Calculated properties

cyclic CH(O)CHCH2CH2CHCH adsorbed on the Rh(100) surface | rev-vdW-DF2 (remark: this method missed its lab check) | formation energy (against H2O(g), CH4(g) and H2(g)): 4.75 eV
GaN, Mg_Ga-Be_i associate, charge +1, Cs symmetry, local vibrational mode: the highest of 8 | PBEsol at r2SCAN's lattice | harmonic wavenumber: 847 cm-1
In2O3 (amorphous), reaction In-O + H2 → In-H + H-O of one molecule with one In-O bond, one typical site with d(In–O) = 2.24 Å, CN(attacked In) = 6 O, CN(leaving O) = 4 In, ∠In–O–In = 97°, 99° and 111° to this bond | r2SCAN+rVV10 (remark: a learned potential made the glass; reducing the cations instead may be far more favourable) | zero-point correction to the transition-state energy (relative to the free gas and the empty glass): 0.17 eV
amorphous In-Ga-Zn oxide (In:Ga:Zn = 1:3:2), O atom (bonded to 2 Ga and 1 Zn; 3.45 Å from the defect) at an O vacancy holding one H (charge -1; as H on metal; the missing O was bonded to 2 Ga and 1 Zn; nearest metals Ga at 1.5 Å, Ga at 1.7 Å, Zn at 2.3 Å, Ga at 3.2 Å and Ga at 3.3 Å) | DFT (r2SCAN) (remark: such values missed their lab check; a learned potential made the glass; metals trap two of the electrons, and in HSE06 such forms are almost never as stable as charge +1) | quadrupole coupling C_Q of ¹⁷O: 4.19 MHz | field-gradient asymmetry η: 0.36